DFT results

Task: estimate the PBEsol result for the BaPt2Ga2 (100) surface (P4/nmm) (slab thickness = 8.9 Å).
Answer: work function φ 3.5 eV

Task: estimate the HISS result for the FePt5Zn4 (110) surface (P4/mmm) (slab thickness = 7.9 Å).
Answer: work function φ 4.7 eV